First-principles data

crystal, system, functional, remark, bond-breaking enthalpy at 298 K [kJ mol⁻¹]
gas-phase reaction PtCl2(cod) → PtCl(cod) + Cl, "cod: 1,5-cyclooctadiene", ωB97M(2)//PBE0-D3(BJ), not checked against measurements, 362.4